We ran rMS-RPBEl on Mn substituting for Cu in Mg6LaCu2 (space group P4/mmm) (25% Mn) (remark: doubtful: the k-mesh, or the interpolation on it, may be too coarse) and found that its density of states within about 0.4 eV of the Fermi level is 0.543 states/eV per atom and its spin polarisation near the Fermi level is -5.37 %.